Relaxed structures from a DFT study of the reaction O-H* + ZrCp(NMe2)3 → O-Zr(C5H5)(NMe2)2* + HNMe2 (first ligand exchange) on hydroxylated monoclinic HfO2(-111), with 2.3 terminal OH, 2.3 bridging OH and 2.3 H2O per nm²

They can include metastable forms and reference structures, such as a clean host or a free molecule. Learned potentials proposed many of the starting structures, and made any amorphous part.

A slab (H24Hf36O84), relaxed in r2SCAN+rVV10 with the first 54 atoms held:
144
Lattice="11.8704 0 0 -4.9449 11.0328 0 0 0 32.5" pbc="T T F"
H 5.781 0.335 6.001
H 0.175 4.016 6.002
H 6.436 7.677 6
H 2.74 1.61 6.149
H 3.403 8.965 6.148
O 3.085 2.509 6.249
H 2.27 3.106 6.204
H 9.008 5.277 6.155
O -2.521 6.178 6.25
H 8.532 6.772 6.204
O 3.746 9.864 6.249
H 2.93 10.46 6.204
O 6.57 0.337 6.549
O 7.226 7.679 6.548
O 0.964 4.016 6.55
H 7.351 2.435 6.778
H 1.745 6.111 6.779
H -3.86 9.795 6.774
O 7.866 3.129 7.224
O 2.26 6.805 7.224
O -3.345 10.486 7.223
O 10.631 0.476 7.784
O 5.026 4.154 7.785
O -0.58 7.831 7.784
O 4.208 0.469 7.934
O -1.398 4.146 7.936
O 4.867 7.824 7.936
Hf 9.511 2.274 8.338
Hf 3.906 5.952 8.338
Hf -1.699 9.63 8.337
Hf 3.778 2.548 8.42
Hf -1.828 6.225 8.42
Hf 4.438 9.903 8.42
O 8.237 0.675 8.486
O 2.632 4.353 8.487
O -2.974 8.031 8.483
Hf 6.253 0.118 8.598
O 1.75 1.951 8.561
Hf 0.649 3.796 8.598
O 8.016 5.628 8.565
Hf 6.913 7.473 8.598
O 2.41 9.307 8.561
Hf 0.501 0.396 8.9
Hf 6.766 4.074 8.9
Hf 1.161 7.751 8.899
O 5.815 2.093 9.198
O 0.21 5.771 9.199
O 6.476 9.449 9.198
O -0.583 2.231 9.48
O 5.682 5.909 9.48
O 0.077 9.586 9.479
O 8.479 3.11 9.806
O 2.873 6.789 9.806
O -2.731 10.466 9.805
O 3.739 2.849 10.46
O -1.866 6.527 10.46
O 4.399 10.204 10.46
O 6.619 0.161 10.839
O 1.014 3.839 10.839
O 7.279 7.517 10.839
O 0.206 0.292 11.022
O 6.47 3.97 11.022
O 0.865 7.648 11.022
Hf 5.461 1.994 11.361
Hf -0.144 5.672 11.361
Hf 6.122 9.349 11.361
O 4.206 0.414 11.604
Hf -0.264 2.293 11.618
O -1.399 4.092 11.605
Hf 6.001 5.97 11.619
O 4.866 7.769 11.605
Hf 0.396 9.648 11.618
O 9.647 1.684 11.816
Hf 8.51 3.485 11.81
O 4.042 5.361 11.815
Hf 2.904 7.163 11.81
O -1.563 9.039 11.815
Hf -2.701 10.84 11.81
Hf 8.394 0.101 12.041
Hf 2.788 3.779 12.041
Hf -2.817 7.456 12.041
O 1.772 1.805 12.398
O 8.037 5.482 12.398
O 2.432 9.16 12.398
O 7.233 1.937 12.574
O 1.627 5.615 12.573
O -3.978 9.293 12.573
O 4.513 2.925 12.942
O -1.092 6.602 12.943
O 5.173 10.28 12.942
O -0.245 2.647 13.631
O 6.02 6.324 13.631
O 0.415 10.003 13.63
O 8.835 3.543 13.943
O 3.23 7.221 13.943
O -2.376 10.899 13.942
O 8.038 0 14.191
O 2.433 3.678 14.192
O -3.172 7.355 14.191
Hf 1.482 1.701 14.526
Hf 7.748 5.379 14.526
Hf 2.142 9.057 14.526
Hf 7.597 1.968 14.804
Hf 1.992 5.646 14.804
Hf -3.614 9.323 14.804
O 0.237 0.142 14.864
O 5.61 1.415 14.91
O 6.503 3.819 14.864
O 0.006 5.093 14.912
O 0.897 7.498 14.861
O 6.27 8.77 14.909
Hf 4.472 3.226 14.977
Hf -1.133 6.904 14.977
Hf 5.132 10.581 14.977
Hf -1.27 3.502 15.098
Hf 4.995 7.18 15.098
Hf -0.61 10.858 15.098
O 9.64 1.623 15.481
O 4.036 5.3 15.48
O -1.57 8.978 15.48
O 3.222 1.625 15.636
O 9.488 5.303 15.636
O 3.883 8.98 15.637
O 0.387 2.654 16.199
O 6.652 6.333 16.199
O 1.047 10.01 16.198
H 0.902 3.352 16.64
H 7.167 7.035 16.636
H 1.562 10.711 16.636
O 7.272 1.712 16.851
O 1.669 5.403 16.852
O -3.939 9.066 16.85
H 5.966 2.642 17.202
O 5.158 3.245 17.159
H 0.365 6.326 17.201
O -0.445 6.928 17.158
H 6.626 9.997 17.201
O 5.819 10.601 17.158
H 11.118 0.463 17.264
H 5.511 4.14 17.265
H -0.093 7.824 17.262
H 8.063 1.709 17.397
H 2.46 5.402 17.399
H -3.148 9.062 17.397

A slab (H24Hf36O84), relaxed in r2SCAN+rVV10 with the first 54 atoms held:
144
Lattice="11.8704 0 0 -4.9449 11.0328 0 0 0 32.5" pbc="T T F"
H 5.781 0.335 6.001
H 0.175 4.016 6.002
H 6.436 7.677 6
H 2.74 1.61 6.149
H 3.403 8.965 6.148
O 3.085 2.509 6.249
H 2.27 3.106 6.204
H 9.008 5.277 6.155
O -2.521 6.178 6.25
H 8.532 6.772 6.204
O 3.746 9.864 6.249
H 2.93 10.46 6.204
O 6.57 0.337 6.549
O 7.226 7.679 6.548
O 0.964 4.016 6.55
H 7.351 2.435 6.778
H 1.745 6.111 6.779
H -3.86 9.795 6.774
O 7.866 3.129 7.224
O 2.26 6.805 7.224
O -3.345 10.486 7.223
O 10.631 0.476 7.784
O 5.026 4.154 7.785
O -0.58 7.831 7.784
O 4.208 0.469 7.934
O -1.398 4.146 7.936
O 4.867 7.824 7.936
Hf 9.511 2.274 8.338
Hf 3.906 5.952 8.338
Hf -1.699 9.63 8.337
Hf 3.778 2.548 8.42
Hf -1.828 6.225 8.42
Hf 4.438 9.903 8.42
O 8.237 0.675 8.486
O 2.632 4.353 8.487
O -2.974 8.031 8.483
Hf 6.253 0.118 8.598
O 1.75 1.951 8.561
Hf 0.649 3.796 8.598
O 8.016 5.628 8.565
Hf 6.913 7.473 8.598
O 2.41 9.307 8.561
Hf 0.501 0.396 8.9
Hf 6.766 4.074 8.9
Hf 1.161 7.751 8.899
O 5.815 2.093 9.198
O 0.21 5.771 9.199
O 6.476 9.449 9.198
O -0.583 2.231 9.48
O 5.682 5.909 9.48
O 0.077 9.586 9.479
O 8.479 3.11 9.806
O 2.873 6.789 9.806
O -2.731 10.466 9.805
O 3.737 2.844 10.463
O -1.868 6.522 10.461
O 4.399 10.201 10.46
O 6.617 0.162 10.839
O 1.013 3.838 10.84
O 7.279 7.515 10.841
O 0.205 0.292 11.021
O 6.471 3.97 11.022
O 0.865 7.646 11.021
Hf 5.46 1.994 11.364
Hf -0.144 5.671 11.361
Hf 6.121 9.349 11.361
O 4.207 0.414 11.615
Hf -0.265 2.292 11.619
O -1.399 4.092 11.613
Hf 6.002 5.969 11.62
O 4.868 7.769 11.611
Hf 0.397 9.644 11.615
O 9.645 1.685 11.813
Hf 8.509 3.487 11.812
O 4.04 5.36 11.808
Hf 2.906 7.162 11.81
O -1.566 9.038 11.81
Hf -2.701 10.84 11.809
Hf 8.393 0.101 12.039
Hf 2.789 3.778 12.043
Hf -2.817 7.454 12.042
O 1.77 1.804 12.399
O 8.034 5.481 12.406
O 2.434 9.159 12.394
O 7.232 1.939 12.575
O 1.628 5.612 12.574
O -3.977 9.294 12.573
O 4.519 2.938 12.947
O -1.088 6.606 12.942
O 5.175 10.287 12.939
O -0.252 2.636 13.633
O 6.008 6.301 13.636
O 0.41 9.974 13.627
O 8.817 3.539 13.949
O 3.226 7.222 13.941
O -2.379 10.901 13.943
O 2.43 3.668 14.192
O -3.174 7.352 14.189
O 3.092 11.026 14.187
Hf 1.48 1.701 14.529
Hf 7.737 5.379 14.545
Hf 2.143 9.049 14.524
Hf 7.589 1.959 14.803
Hf 1.991 5.641 14.8
Hf -3.618 9.322 14.8
O 0.236 0.142 14.873
O 5.602 1.399 14.864
O 6.5 3.808 14.942
O 0.002 5.086 14.905
O 0.899 7.491 14.875
O 6.264 8.773 14.89
Hf 4.482 3.237 14.984
Hf -1.135 6.899 14.975
Hf 5.128 10.577 14.974
Hf -1.278 3.499 15.096
Hf 4.997 7.174 15.106
Hf -0.61 10.848 15.082
O 9.63 1.621 15.486
O 4.027 5.296 15.463
O -1.575 8.974 15.48
O 9.489 5.303 15.634
O 3.883 8.977 15.639
O 3.215 1.62 15.662
O 0.382 2.662 16.202
O 6.675 6.377 16.178
O 1.044 10.015 16.195
H 0.89 3.381 16.62
H 7.182 7.084 16.614
H 1.566 10.725 16.614
O 7.246 1.631 16.844
O 1.67 5.364 16.848
O -3.947 9.055 16.845
H 5.951 2.51 17.196
O 5.063 3 17.185
H 0.359 6.307 17.2
O -0.444 6.915 17.16
H 6.616 9.992 17.204
O 5.811 10.597 17.16
H 11.113 0.459 17.259
H -0.082 7.806 17.26
H 8.033 1.654 17.396
H 2.471 5.382 17.381
H -3.155 9.035 17.389
H 4.426 2.393 17.577

A slab (C9H40Hf36N2O84Zr), relaxed in r2SCAN+rVV10 with the first 54 atoms held:
172
Lattice="11.8704 0 0 -4.9449 11.0328 0 0 0 32.5" pbc="T T F"
H 5.781 0.335 6.001
H 0.175 4.016 6.001
H 6.436 7.677 6
H 2.74 1.61 6.149
H 3.403 8.965 6.148
O 3.085 2.509 6.249
H 2.27 3.106 6.204
H 9.008 5.277 6.155
H 8.532 6.772 6.205
O 3.746 9.864 6.249
H 2.931 10.46 6.204
O -2.521 6.178 6.25
O 6.57 0.337 6.549
O 7.226 7.679 6.548
O 0.965 4.016 6.55
H 7.351 2.435 6.778
H 1.745 6.111 6.779
H -3.86 9.795 6.774
O 7.866 3.129 7.224
O 2.26 6.805 7.224
O -3.345 10.486 7.223
O 10.631 0.476 7.784
O 5.025 4.154 7.785
O -0.58 7.831 7.784
O 4.208 0.469 7.934
O -1.397 4.146 7.936
O 4.867 7.824 7.936
Hf 9.511 2.274 8.338
Hf 3.906 5.952 8.338
Hf -1.699 9.63 8.337
Hf 3.778 2.548 8.42
Hf -1.828 6.225 8.42
Hf 4.438 9.903 8.42
O 8.237 0.675 8.486
O 2.632 4.353 8.487
O -2.974 8.031 8.483
Hf 6.253 0.118 8.598
O 1.75 1.951 8.561
Hf 0.649 3.796 8.598
O 8.016 5.628 8.565
Hf 6.913 7.473 8.598
O 2.41 9.307 8.561
Hf 0.501 0.396 8.899
Hf 6.766 4.074 8.9
Hf 1.161 7.751 8.899
O 5.815 2.093 9.198
O 0.21 5.771 9.199
O 6.476 9.449 9.198
O -0.583 2.231 9.48
O 5.682 5.909 9.48
O 0.077 9.586 9.479
O 8.479 3.11 9.806
O 2.873 6.789 9.806
O -2.731 10.466 9.805
O 3.738 2.846 10.458
O -1.87 6.524 10.465
O 4.398 10.196 10.46
O 6.62 0.16 10.838
O 1.011 3.843 10.842
O 7.28 7.516 10.844
O 0.205 0.288 11.022
O 6.47 3.971 11.021
O 0.867 7.648 11.022
Hf 5.462 1.993 11.359
Hf -0.154 5.676 11.37
Hf 6.126 9.348 11.361
O 4.208 0.414 11.608
Hf -0.265 2.29 11.615
O -1.401 4.09 11.613
Hf 6.001 5.971 11.62
O 4.866 7.77 11.613
Hf 0.397 9.646 11.619
O 9.644 1.681 11.808
Hf 8.507 3.484 11.809
O 4.038 5.363 11.812
Hf 2.906 7.168 11.809
O -1.564 9.038 11.81
Hf -2.699 10.837 11.81
Hf 8.394 0.099 12.039
Hf 2.787 3.778 12.035
Hf -2.808 7.451 12.057
O 1.773 1.805 12.388
O 8.031 5.48 12.403
O 2.43 9.159 12.404
O 7.23 1.938 12.571
O 1.625 5.621 12.579
O -3.974 9.287 12.581
O 4.513 2.931 12.936
O 5.179 10.284 12.94
O -1.086 6.607 12.955
O -0.251 2.618 13.627
O 6.005 6.312 13.637
O 0.407 9.983 13.633
O 8.829 3.536 13.937
O 3.206 7.217 13.947
O -2.378 10.909 13.938
O 8.039 0.002 14.185
O 2.428 3.671 14.185
O -3.176 7.339 14.21
Hf 1.485 1.693 14.517
Hf 7.743 5.376 14.53
Hf 2.134 9.061 14.541
Hf 7.592 1.966 14.801
Hf 1.965 5.646 14.777
Hf -3.613 9.319 14.802
O 0.24 0.135 14.873
O 5.604 1.42 14.887
O 6.499 3.818 14.878
O 0.003 5.072 14.88
O 6.267 8.761 14.908
Hf 4.468 3.222 14.969
Hf -1.121 6.914 15.032
O 0.897 7.49 14.972
Hf 5.134 10.579 14.972
Hf -1.275 3.49 15.085
Hf 4.985 7.177 15.102
Hf -0.609 10.857 15.103
O -1.575 8.988 15.437
O 9.635 1.621 15.489
O 4.017 5.293 15.484
O 3.222 1.627 15.64
O 3.886 8.987 15.617
O 9.467 5.265 15.661
O 0.386 2.647 16.196
O 6.646 6.338 16.203
O 1.079 10.056 16.168
H 0.91 3.35 16.618
H 7.151 7.057 16.625
H 1.58 10.763 16.614
O 7.254 1.693 16.848
O 1.756 5.335 16.876
O -3.938 9.046 16.851
H 2.684 5.239 17.135
H 5.944 2.629 17.207
O 5.138 3.234 17.166
O -0.729 6.712 17.16
H 6.624 9.977 17.199
O 5.818 10.585 17.159
H 11.12 0.444 17.273
H 5.49 4.128 17.282
H 8.043 1.677 17.397
H -1.459 6.14 17.428
H -3.159 9.062 17.416
H -1.099 8.946 17.753
H 4.227 8.509 18.128
H 4.738 6.205 18.311
H -0.751 3.632 18.361
Zr 0.867 6.51 18.621
H 2.644 9.126 18.594
H -0.393 10.309 18.641
C -0.773 9.277 18.737
N 2.878 7.056 18.874
C 3.415 8.405 18.861
H 3.614 5.081 19.094
C 3.959 6.119 19.091
H 1.784 3.435 19.186
C -0.302 4.211 19.157
N 0.248 8.394 19.247
H -1.644 9.329 19.416
C 1.037 4.1 19.595
H -1.97 5.521 19.847
H 3.835 8.682 19.842
C -0.943 5.194 19.941
H 4.47 6.296 20.052
H 1.167 9.898 20.417
C 0.734 8.891 20.52
C 1.225 5.024 20.649
C -0.001 5.699 20.863
H 1.513 8.244 20.928
H 2.14 5.185 21.198
H -0.077 8.965 21.262
H -0.185 6.468 21.597

A slab (C9H40Hf36N2O84Zr), relaxed in r2SCAN+rVV10 with the first 54 atoms held:
172
Lattice="11.8704 0 0 -4.9449 11.0328 0 0 0 32.5" pbc="T T F"
H 5.781 0.335 6.001
H 0.175 4.016 6.001
H 6.436 7.677 6
H 2.74 1.61 6.149
H 3.403 8.965 6.148
O 3.085 2.509 6.249
H 2.27 3.106 6.204
H 9.008 5.277 6.155
H 8.532 6.772 6.205
O 3.746 9.864 6.249
H 2.931 10.46 6.204
O -2.521 6.178 6.25
O 6.57 0.337 6.549
O 7.226 7.679 6.548
O 0.965 4.016 6.55
H 7.351 2.435 6.778
H 1.745 6.111 6.779
H -3.86 9.795 6.774
O 7.866 3.129 7.224
O 2.26 6.805 7.224
O -3.345 10.486 7.223
O 10.631 0.476 7.784
O 5.025 4.154 7.785
O -0.58 7.831 7.784
O 4.208 0.469 7.934
O -1.397 4.146 7.936
O 4.867 7.824 7.936
Hf 9.511 2.274 8.338
Hf 3.906 5.952 8.338
Hf -1.699 9.63 8.337
Hf 3.778 2.548 8.42
Hf -1.828 6.225 8.42
Hf 4.438 9.903 8.42
O 8.237 0.675 8.486
O 2.632 4.353 8.487
O -2.974 8.031 8.483
Hf 6.253 0.118 8.598
O 1.75 1.951 8.561
Hf 0.649 3.796 8.598
O 8.016 5.628 8.565
Hf 6.913 7.473 8.598
O 2.41 9.307 8.561
Hf 0.501 0.396 8.899
Hf 6.766 4.074 8.9
Hf 1.161 7.751 8.899
O 5.815 2.093 9.198
O 0.21 5.771 9.199
O 6.476 9.449 9.198
O -0.583 2.231 9.48
O 5.682 5.909 9.48
O 0.077 9.586 9.479
O 8.479 3.11 9.806
O 2.873 6.789 9.806
O -2.731 10.466 9.805
O 3.737 2.845 10.458
O -1.87 6.522 10.465
O 4.398 10.195 10.46
O 6.619 0.16 10.837
O 1.011 3.842 10.843
O 7.28 7.516 10.845
O 0.205 0.287 11.022
O 6.469 3.972 11.021
O 0.866 7.647 11.022
Hf 5.462 1.993 11.358
Hf -0.153 5.676 11.371
Hf 6.126 9.347 11.361
O 4.208 0.413 11.609
Hf -0.264 2.289 11.615
O -1.4 4.089 11.617
Hf 6 5.971 11.625
O 4.866 7.77 11.615
Hf 0.395 9.646 11.617
O 9.643 1.682 11.804
Hf 8.507 3.484 11.808
O 4.037 5.362 11.812
Hf 2.907 7.166 11.809
O -1.565 9.036 11.807
Hf -2.699 10.835 11.81
Hf 8.394 0.101 12.036
Hf 2.787 3.776 12.035
Hf -2.809 7.45 12.058
O 1.773 1.802 12.389
O 8.031 5.481 12.404
O 2.43 9.159 12.399
O 7.23 1.939 12.568
O 1.627 5.62 12.582
O -3.974 9.286 12.584
O 4.512 2.93 12.935
O 5.181 10.286 12.938
O -1.084 6.61 12.956
O -0.254 2.607 13.627
O 6.002 6.312 13.642
O 0.401 9.975 13.632
O 8.829 3.534 13.935
O -2.378 10.903 13.94
O 3.208 7.218 13.951
O 8.037 0.005 14.176
O 2.422 3.664 14.183
O -3.172 7.338 14.212
Hf 1.484 1.687 14.518
Hf 7.74 5.375 14.53
Hf 2.133 9.063 14.531
Hf 7.589 1.965 14.799
Hf 1.968 5.641 14.776
Hf -3.613 9.314 14.807
O 0.242 0.13 14.885
O 5.603 1.416 14.885
O 6.498 3.815 14.874
O 0.002 5.067 14.869
O 6.266 8.758 14.91
Hf 4.465 3.219 14.966
Hf -1.115 6.914 15.033
O 0.902 7.487 14.974
Hf 5.134 10.58 14.968
Hf -1.276 3.487 15.082
Hf 4.981 7.178 15.114
Hf -0.609 10.853 15.107
O 9.633 1.618 15.491
O 4.012 5.281 15.47
O -1.576 8.986 15.455
O 3.222 1.623 15.642
O 3.885 9.002 15.607
O 9.466 5.261 15.662
O 0.384 2.648 16.196
O 6.649 6.327 16.205
O 1.085 10.057 16.164
H 0.91 3.357 16.605
H 7.152 7.046 16.629
H 1.586 10.764 16.61
O 7.253 1.693 16.846
O 1.731 5.325 16.879
O -3.943 9.031 16.855
H 5.944 2.638 17.207
O 5.146 3.252 17.162
H 5.518 4.143 17.245
H 2.624 5.176 17.22
O -0.735 6.673 17.161
H 6.613 9.96 17.199
O 5.808 10.568 17.164
H 11.114 0.425 17.279
H 8.044 1.676 17.392
H -1.472 6.083 17.365
H -3.159 9.054 17.413
H 4.253 7.028 17.627
H 2.763 8.019 17.636
H -1.149 8.788 17.928
C 3.484 7.507 18.28
H -0.504 3.4 18.47
H -0.337 10.226 18.569
Zr 0.807 6.382 18.674
H 4.016 8.291 18.839
C -0.652 9.196 18.805
N 2.854 6.534 19.136
N 0.494 8.384 19.158
C -0.306 4.114 19.256
H -2.174 5.335 19.33
H 4.66 5.476 19.418
H -1.374 9.274 19.637
C -1.178 5.136 19.704
H 1.752 3.568 19.889
H 1.617 10.027 19.866
C 0.884 4.199 20.008
C 3.833 5.919 19.998
C 1.238 9.052 20.21
H 2.086 8.448 20.533
H 3.396 5.123 20.599
C -0.536 5.844 20.744
H 4.29 6.652 20.682
C 0.743 5.271 20.926
H 0.604 9.251 21.09
H -0.938 6.687 21.284
H 1.48 5.601 21.642

A slab (C9H40Hf36N2O84Zr), relaxed in r2SCAN+rVV10 with the first 54 atoms held:
172
Lattice="11.8704 0 0 -4.9449 11.0328 0 0 0 32.5" pbc="T T F"
H 5.781 0.335 6.001
H 0.175 4.016 6.001
H 6.436 7.677 6
H 2.74 1.61 6.149
H 3.403 8.965 6.148
O 3.085 2.509 6.249
H 2.27 3.106 6.204
H 9.008 5.277 6.155
H 8.532 6.772 6.205
O 3.746 9.864 6.249
H 2.931 10.46 6.204
O -2.521 6.178 6.25
O 6.57 0.337 6.549
O 7.226 7.679 6.548
O 0.965 4.016 6.55
H 7.351 2.435 6.778
H 1.745 6.111 6.779
H -3.86 9.795 6.774
O 7.866 3.129 7.224
O 2.26 6.805 7.224
O -3.345 10.486 7.223
O 10.631 0.476 7.784
O 5.025 4.154 7.785
O -0.58 7.831 7.784
O 4.208 0.469 7.934
O -1.397 4.146 7.936
O 4.867 7.824 7.936
Hf 9.511 2.274 8.338
Hf 3.906 5.952 8.338
Hf -1.699 9.63 8.337
Hf 3.778 2.548 8.42
Hf -1.828 6.225 8.42
Hf 4.438 9.903 8.42
O 8.237 0.675 8.486
O 2.632 4.353 8.487
O -2.974 8.031 8.483
Hf 6.253 0.118 8.598
O 1.75 1.951 8.561
Hf 0.649 3.796 8.598
O 8.016 5.628 8.565
Hf 6.913 7.473 8.598
O 2.41 9.307 8.561
Hf 0.501 0.396 8.899
Hf 6.766 4.074 8.9
Hf 1.161 7.751 8.899
O 5.815 2.093 9.198
O 0.21 5.771 9.199
O 6.476 9.449 9.198
O -0.583 2.231 9.48
O 5.682 5.909 9.48
O 0.077 9.586 9.479
O 8.479 3.11 9.806
O 2.873 6.789 9.806
O -2.731 10.466 9.805
O 3.737 2.842 10.461
O -1.871 6.519 10.465
O 4.398 10.195 10.459
O 6.618 0.161 10.838
O 1.01 3.842 10.842
O 7.28 7.515 10.845
O 0.205 0.288 11.021
O 6.47 3.971 11.02
O 0.866 7.646 11.021
Hf 5.461 1.993 11.362
Hf -0.153 5.675 11.37
Hf 6.125 9.347 11.361
O 4.209 0.413 11.617
Hf -0.265 2.289 11.615
O -1.401 4.09 11.62
Hf 6.001 5.969 11.622
O 4.868 7.769 11.618
Hf 0.397 9.643 11.615
O 9.642 1.683 11.806
Hf 8.506 3.485 11.81
O 4.036 5.362 11.806
Hf 2.907 7.166 11.809
O -1.566 9.037 11.806
Hf -2.699 10.838 11.808
Hf 8.393 0.098 12.038
Hf 2.788 3.777 12.038
Hf -2.809 7.449 12.059
O 1.771 1.805 12.39
O 8.028 5.479 12.411
O 2.432 9.159 12.399
O 7.23 1.939 12.572
O 1.626 5.618 12.581
O -3.973 9.289 12.58
O 4.519 2.943 12.941
O 5.181 10.29 12.936
O -1.083 6.61 12.954
O -0.257 2.611 13.629
O 5.994 6.291 13.64
O 0.403 9.956 13.628
O 8.812 3.533 13.944
O 3.203 7.218 13.945
O -2.381 10.913 13.937
O 2.426 3.662 14.187
O -3.178 7.336 14.208
O 3.093 11.029 14.181
Hf 1.482 1.694 14.521
Hf 7.733 5.377 14.547
Hf 2.135 9.053 14.539
O 5.598 1.405 14.847
Hf 7.585 1.958 14.8
Hf 1.965 5.643 14.775
Hf -3.617 9.319 14.797
O 0.238 0.136 14.879
O 0.001 5.067 14.878
O 6.262 8.765 14.889
Hf 4.48 3.234 14.976
O 6.495 3.809 14.951
Hf -1.122 6.91 15.03
O 0.899 7.484 14.982
Hf 5.131 10.576 14.969
Hf -1.282 3.488 15.083
Hf 4.987 7.173 15.108
Hf -0.608 10.848 15.087
O -1.58 8.985 15.435
O 9.627 1.62 15.492
O 4.01 5.29 15.469
O 3.886 8.984 15.618
O 3.214 1.62 15.666
O 9.469 5.267 15.658
O 0.38 2.653 16.199
O 6.665 6.379 16.185
O 1.075 10.056 16.162
H 0.897 3.37 16.607
H 7.164 7.105 16.603
H 1.584 10.767 16.596
O 7.24 1.629 16.843
O -3.946 9.04 16.846
O 1.758 5.313 16.877
H 2.689 5.232 17.134
H 5.937 2.511 17.201
O 5.039 2.981 17.192
O -0.73 6.714 17.16
H 6.614 9.974 17.199
O 5.81 10.582 17.158
H 11.113 0.442 17.268
H 8.026 1.635 17.396
H -1.463 6.148 17.434
H -3.166 9.043 17.41
H 4.411 2.331 17.53
H -1.095 8.949 17.747
H 4.255 8.469 18.115
H 4.709 6.126 18.264
H -0.78 3.642 18.379
Zr 0.871 6.51 18.614
H 2.68 9.114 18.57
H -0.374 10.316 18.617
C -0.758 9.285 18.726
C 3.438 8.381 18.845
N 2.881 7.041 18.862
H 3.584 5.056 19.099
C 3.952 6.084 19.066
H 1.75 3.431 19.209
C -0.327 4.224 19.169
N 0.266 8.406 19.232
H -1.62 9.346 19.414
C 1.01 4.108 19.611
H -1.984 5.555 19.844
H 3.86 8.656 19.826
C -0.96 5.221 19.942
H 4.488 6.269 20.011
H 1.205 9.912 20.384
C 0.765 8.91 20.497
C 1.207 5.041 20.655
C -0.014 5.729 20.859
H 1.542 8.26 20.906
H 2.123 5.201 21.202
H -0.042 8.995 21.244
H -0.191 6.507 21.585

A slab (C9H40Hf36N2O84Zr), relaxed in r2SCAN+rVV10 with the first 54 atoms held:
172
Lattice="11.8704 0 0 -4.9449 11.0328 0 0 0 32.5" pbc="T T F"
H 5.781 0.335 6.001
H 0.175 4.016 6.002
H 6.436 7.677 6
H 2.74 1.61 6.149
H 3.403 8.965 6.148
O 3.085 2.509 6.249
H 2.27 3.106 6.204
H 9.008 5.277 6.155
O -2.521 6.178 6.25
H 8.532 6.772 6.204
O 3.746 9.864 6.249
H 2.93 10.46 6.204
O 6.57 0.337 6.549
O 7.226 7.679 6.548
O 0.964 4.016 6.55
H 7.351 2.435 6.778
H 1.745 6.111 6.779
H -3.86 9.795 6.774
O 7.866 3.129 7.224
O 2.26 6.805 7.224
O -3.345 10.486 7.223
O 10.631 0.476 7.784
O 5.026 4.154 7.785
O -0.58 7.831 7.784
O 4.208 0.469 7.934
O -1.398 4.146 7.936
O 4.867 7.824 7.936
Hf 9.511 2.274 8.338
Hf 3.906 5.952 8.338
Hf -1.699 9.63 8.337
Hf 3.778 2.548 8.42
Hf -1.828 6.225 8.42
Hf 4.438 9.903 8.42
O 8.237 0.675 8.486
O 2.632 4.353 8.487
O -2.974 8.031 8.483
Hf 6.253 0.118 8.598
O 1.75 1.951 8.561
Hf 0.649 3.796 8.598
O 8.016 5.628 8.565
Hf 6.913 7.473 8.598
O 2.41 9.307 8.561
Hf 0.501 0.396 8.9
Hf 6.766 4.074 8.9
Hf 1.161 7.751 8.899
O 5.815 2.093 9.198
O 0.21 5.771 9.199
O 6.476 9.449 9.198
O -0.583 2.231 9.48
O 5.682 5.909 9.48
O 0.077 9.586 9.479
O 8.479 3.11 9.806
O 2.873 6.789 9.806
O -2.731 10.466 9.805
O 4.403 10.214 10.448
O 3.737 2.86 10.462
O -1.853 6.535 10.457
O 6.617 0.161 10.829
O 1.021 3.861 10.848
O 7.283 7.513 10.836
O 0.203 0.308 11.028
O 6.468 3.97 11.022
O 0.867 7.638 11.027
Hf 6.126 9.351 11.349
Hf 5.459 1.998 11.351
Hf -0.138 5.671 11.362
O 4.204 0.42 11.591
O -1.404 4.087 11.556
Hf 5.995 5.971 11.603
O 4.858 7.769 11.577
Hf 0.396 9.647 11.61
Hf -0.266 2.319 11.668
Hf 8.526 3.482 11.817
O 4.03 5.368 11.821
Hf 2.903 7.164 11.813
O -1.557 9.039 11.831
Hf -2.708 10.865 11.806
O 9.665 1.678 11.865
Hf 8.392 0.091 12.02
Hf -2.807 7.457 12.024
Hf 2.781 3.782 12.053
O 1.759 1.834 12.392
O 8.044 5.481 12.373
O 2.433 9.157 12.385
O -3.975 9.302 12.54
O 7.236 1.933 12.555
O 1.616 5.612 12.644
O 4.509 2.937 12.936
O 5.147 10.236 12.922
O -1.084 6.533 12.955
O 6.027 6.348 13.608
O 0.428 10.016 13.609
O -0.199 2.826 13.692
O 3.243 7.241 13.949
O -2.371 10.928 13.919
O 8.854 3.529 13.955
O 2.452 3.706 14.23
O -3.177 7.402 14.151
O 3.089 11.022 14.162
Hf 1.461 1.732 14.542
Hf 7.77 5.383 14.465
Hf 2.138 9.069 14.523
O 0.204 0.136 14.681
Hf 7.614 1.967 14.742
Hf -3.623 9.358 14.744
O 5.615 1.433 14.842
O 6.523 3.831 14.83
Hf 2.037 5.67 14.837
O 0.875 7.485 14.763
O 6.279 8.779 14.92
Hf 5.122 10.59 14.946
Hf 4.499 3.222 14.96
Hf -1.135 7.017 14.975
Hf 5.016 7.202 15.08
Hf -0.603 10.892 15.062
Hf -1.276 3.493 15.313
O -2.314 5.36 15.422
O -1.576 9.027 15.428
O 9.618 1.609 15.452
O 4.051 5.317 15.474
O 3.248 1.627 15.624
O 0.181 5.082 15.609
O 3.886 8.994 15.637
O 0.379 2.384 16.196
O 6.681 6.331 16.177
O 1.043 10.042 16.169
H 7.191 7.046 16.595
H 1.561 10.773 16.564
O 7.247 1.546 16.777
O -3.9 9.161 16.817
H 11.256 0.581 17.016
O 2.01 6.13 16.983
H 6.107 2.588 17.13
H 0.799 2.815 17.061
O 5.349 3.26 17.113
H 2.996 3.966 17.088
H 5.778 4.128 17.134
O -0.877 7.006 17.079
H 6.695 10.099 17.139
O 5.908 10.728 17.075
H 8.046 1.483 17.308
H -3.093 9.202 17.335
H 2.866 6.106 17.418
H -0.81 7.907 17.402
H 8.179 4.164 17.616
N -1.569 3.965 17.698
H 9.056 5.697 17.652
H 3.179 2.473 17.992
C 2.785 3.49 18.04
C 9.055 4.682 18.035
Zr 0.247 5.39 17.96
H 9.307 2.164 18.182
H -0.813 2.067 18.255
N 1.362 3.496 18.326
C 10.215 2.715 18.45
H 3.368 4.028 18.809
H 1.219 1.529 19.116
H 8.91 4.709 19.125
H 0.379 8.4 19.123
C 1.2 2.578 19.452
H 10.149 2.887 19.533
C 0.341 7.416 19.569
H 2.5 6.919 19.752
H -1.836 6.995 19.755
C 1.468 6.63 19.894
C -0.814 6.68 19.904
H 0.278 2.736 20.005
H 2.031 2.685 20.163
C -0.4 5.434 20.431
C 1.013 5.418 20.441
H 1.639 4.618 20.796
H -1.051 4.652 20.793
